The (101) surface of RhCo2Ni2Al5 (space group P4/mmm) (8.4 Å film) was studied in DFT-r2SCAN, where its DOS near E_F (about ±0.2 eV) equals 0.369 states/eV per atom, its degree of spin polarisation around E_F equals 6.73 % and its maximum site-projected spin moment equals 1.785 Bohr magnetons.

a (101)-oriented Zn5Pd4Hf surface (space group P4/mmm, tetragonal) (12.1 Å slab) was studied in DFT-r2SCAN, where its DOS near E_F (about ±0.2 eV) equals 0.400 states/eV per atom.

a (100)-oriented IrNb surface (space group Pmma, orthorhombic) (20.5 Å slab) was studied in DFT-HSE06, where its DOS near E_F (about ±0.2 eV) equals 0.531 states/eV per atom.

The (010) surface of Ag3GaAl2 (space group Pmmn) (4.4 Å film) was studied in DFT-r2SCAN, where its DOS near E_F (about ±0.2 eV) equals 0.446 states/eV per atom.

Within GAM, InPdSr (space group P-62m, hexagonal) (remark: doubtful) is found to have a DOS near E_F (about ±0.2 eV) of 0.551 states/eV per atom.

Sn2Ga3FeSc3 (space group P-62m, hexagonal) was studied in BEEF-vdW, where its DOS near E_F (about ±0.2 eV) equals 0.324 states/eV per atom.

Within DFT-HSE06, the (110) surface of Mg3Gd2Ni2 (space group Cmmm) (7.6 Å film) is found to have a DOS near E_F (about ±0.2 eV) of 0.480 states/eV per atom, a degree of spin polarisation around E_F of 22.86 % and a maximum site-projected spin moment of 7.214 Bohr magnetons.

Within DFT-HSE06, a (10-10)-oriented C14 V2Ta surface (13.1 Å slab) is found to have a DOS near E_F (about ±0.2 eV) of 0.515 states/eV per atom.